According to DFT (PBEsol), the Ti-Ta-Nb compound TiTaNb2 (space group F-43m, cubic) has a calculated energy gap of 0.00 eV.
At the hybrid DFT (HSE06) level, the Pt-Pd-Pb compound PtPdPb (space group C2/m, monoclinic) shows a calculated energy gap of 0.00 eV.